Computed values

formula, case, theory, remark, "shortest interfacial O-Au bond, adsorbate O to substrate Au [angstrom]"
O* on clean Au(111), θ = 0.86 nm⁻², rev-vdW-DF2, the real surface's reconstruction is left out, 2.14